DFT results

Li2CuRh3S6 in R-3 by rMS-RPBEl (remark: doubtful: the cell and its end members may not have kept one structure) => mixing enthalpy with respect to P-3m1 LiRhS2 and P-3m1 CuRhS2 4.784 meV per atom